DFT results

Li_{Al}-Ti_{Al} in wurtzite AlN (P63mc, #186) (charge -2, spin 1/2, about Cs symmetry, nucleus: Al with 4 N at 1.83 to 1.90 Å, 2.95 Å from the atom with the most spin, mean of 2 alike) was studied in HSE06 (remark: the isotropic part lacks core polarization), where its ²⁷Al principal hyperfine constant Aii (smallest in magnitude) equals 11.7 MHz, its ²⁷Al principal hyperfine constant Aii (middle in magnitude) equals 12.7 MHz and its largest-magnitude principal value of the ²⁷Al hyperfine tensor equals 14.0 MHz. Within HSE06, Mg_{Al}-Si_{Al} in θ-Al2O3 (charge -1, spin 1/2, on the Al site with 4 O at a mean 1.77 Å and the Al site with 6 O at a mean 1.93 Å, about C1 symmetry, nucleus: Al with 6 O at 1.86 to 2.00 Å, 3.27 Å from the atom with the most spin) (remark: this charge is never the stable one; the isotropic part lacks core polarization) is found to have a ²⁷Al principal hyperfine constant Aii (smallest in magnitude) of 45.7 MHz, a ²⁷Al principal hyperfine constant Aii (middle in magnitude) of 45.7 MHz and a largest-magnitude principal value of the ²⁷Al hyperfine tensor of 52.3 MHz.